## K2TiTaS4 in P6_3/mmc, No. 194
r2SCAN results
remark: the magnetic order is undecided
largest atomic moment: 0.75 μB
magnetisation: 0.00 T
size of the spin polarisation at Fermi level: 0.00 %
lead of parallel spins over the best other order: 0.0 meV per magnetic atom

## WOSe in Pmm2, No. 25
r²SCAN+rVV10 results
largest atomic moment: 0.33 μB
magnetisation: 0.00 T
size of the spin polarisation at Fermi level: 27 %

## Li12FeCr3Ti4O20 in Pm, No. 6
r²SCAN+U results
remark: the magnetic order is undecided
largest atomic moment: 3.97 μB
magnetisation: 0.07 T
lead of parallel spins over the best other order: -33 meV per magnetic atom

## Y2CoTi2N5 in Cm, No. 8
r2SCAN results
largest atomic moment: 1.99 μB
magnetisation: 0.00 T
size of the spin polarisation at Fermi level: 0.00 %
lead of parallel spins over the best other order: -17 meV per magnetic atom